First-principles data

Q: What does r2SCAN give for the (001) surface of NbVO5 (space group P4/nmm)?
A: The ionization potential (IP) is 8.96 eV.

Q: What does r2SCAN+rVV10 give for Zr3PbC (space group Pm-3m, cubic)?
A: The magnetic moment is 0.00 Bohr magnetons per atom.